Simulation summary

When Ca1 O6 Sn2 Sr1 in Pmc21 (absolute temperature 300 K) is calculated with DFT-r2SCAN, the cubic forces at classical thermal displacements percent of harmonic is 15, the four phonon percent of heat carrying phonons scattering is 9 and the tunnelling percent of conductivity is 11.
When electrons as charge carriers in Al2 Ca1 O7 Sb2 in R32 is calculated with r2SCAN+SOC, the highest power factor over relaxation time (300 K) is 15 ×10¹⁰ W/(m K² s), the highest power factor over relaxation time (600 K) is 29 ×10¹⁰ W/(m K² s) and the highest power factor over relaxation time (900 K) is 42 ×10¹⁰ W/(m K² s).
We ran r2SCAN+U on Li1 Mn1 O5 P1 in P-1 and found that its calculated least direct gap is 1.59 eV.
We ran DFT-r2SCAN on F2 Na1 Nb1 O2 in P21/c and found that its mean phonon frequency (Na) is 182 cm-1, its mean phonon frequency (Nb) is 263 cm-1, its mean phonon frequency (O) is 434 cm-1 and its mean phonon frequency (F) is 286 cm-1.
When holes in Pt1 S1 Sn1 in Pca21 is calculated with r2SCAN+SOC (remark: The undoped crystal's own electrons and holes change the coefficient by 10 μV/K or more up to 10¹⁹ per cm³ at 900 K, and the second set's often at heavier doping and lower temperature too. Those values hang on the gap, and on giving electrons and holes the same relaxation time. r2SCAN usually makes a gap too narrow. HSE06 gives these bands a gap of 1.03 eV), the highest power factor over relaxation time (300 K) is 24 ×10¹⁰ W/(m K² s), the highest power factor over relaxation time (600 K) is 51 ×10¹⁰ W/(m K² s) and the highest power factor over relaxation time (900 K) is 67 ×10¹⁰ W/(m K² s).
When Hf1 S4 Ti1 in C2/m is calculated with DFT-HSE06, the electronic permittivity is 8.93, the refractive index is 2.99, the birefringence is 0.974, the reflectance below the gap is 0.249 and the electronic polarisability is 21.7 Å³ per formula unit.
When O14 Rh1 Si2 Sr8 in C2 (absolute temperature 300 K) is calculated with DFT-r2SCAN, the lattice thermal conductivity is 0.98 W/(m K), the isotopically pure lattice thermal conductivity is 0.99 W/(m K), the lattice thermal conductivity in 100 nm grains is 0.93 W/(m K), the lattice thermal diffusivity is 0.44 mm²/s, the isochoric heat capacity is 2.26 MJ/(m³ K) and the heat capacity weighted anharmonic linewidth percent of frequency is 6.1.
When cotunnite hafnium oxide (absolute temperature 300 K) is calculated with DFT-r2SCAN, the median free path (heat carriers) is 11 nm, the median speed (heat carriers) is 2.6 km/s and the median lifetime (heat carriers) is 4.7 ps.
When electrons in TlIO3 in R3m is calculated with HSE06+SOC, the highest power factor over relaxation time (with a coefficient of at least 100 microvolt per K, 600 K) is 7.8 ×10¹⁰ W/(m K² s) and the highest power factor over relaxation time (with a coefficient of at least 100 microvolt per K, 900 K) is 18 ×10¹⁰ W/(m K² s).
When Ca1 Ni2 O6 Te1 in R3 is calculated with r2SCAN+U, the highest phonon frequency is 711 cm-1, the highest longitudinal phonon frequency at gamma is 709 cm-1, the mean phonon frequency is 367 cm-1, the Debye temperature of the mean phonon frequency is 704 K, the widest phonon gap is 44 cm-1 and the zero point energy is 68.3 meV/atom.
We ran DFT-r2SCAN on Cd1 Cu2 S2 Se2 Si1 in Fmm2 (absolute temperature 300 K) and found that its frequency below which heat is carried in 100 nm grains (50%) is 41 cm-1 and its frequency below which heat is carried in 100 nm grains (90%) is 81 cm-1.
When olivine-type CaYGaO4 in Pnma (absolute temperature 300 K) is calculated with DFT-r2SCAN, the lattice thermal conductivity within one 100 nm grain (a) is 4.5 W/(m K), the lattice thermal conductivity within one 100 nm grain (b) is 7.0 W/(m K) and the lattice thermal conductivity within one 100 nm grain (c) is 5.5 W/(m K).